DFT results

Within r²SCAN, 10H-silicon carbide (space group P3m1, No. 156) (uniaxial strain ε = -1% along [1-100]) is found to have a mean transverse strain ε_trans of 0.138 %.
Li2SnN2 (space group P-3m1, No. 164) (uniaxial strain ε = +1.5% along [0001]) was studied in GGA-PBEsol, where its mean transverse strain ε_trans equals -0.196 %.